Computed values

formula  system  functional  theoretical smallest direct gap [eV]
B1 HLi  (110) facet, 9.8 Å film  HSE03  3.708